triclinic intermetallic Ca5Pd2 (P-1), point defect Ti(Ca) (4-fold site), 1 of 20 replaced
functional: GGA-PBEsol
density of states within about 0.4 eV of the Fermi energy: 0.745 states/eV per atom

MgHf5Ir6 (C2/m), Ru substituting for Ir (next to 6 Hf, 4 Ir and 2 Mg), 1 in 12
functional: HSE06 hybrid DFT
density of states within about 0.4 eV of the Fermi energy: 0.317 states/eV per atom